According to r²SCAN, orthorhombic Gd4Ni13C4 (Cmmm) has a saturation magnetization of 1.18 T and a spin polarization at the Fermi level of 11 %.

According to r2SCAN+U, monoclinic LiBa4Pu3O12 (C2/m) has an average Li Bader charge of 0.93 e, an average Ba Bader charge of 1.60 e, an average Pu Bader charge of 2.51 e and an average O Bader charge of -1.24 e.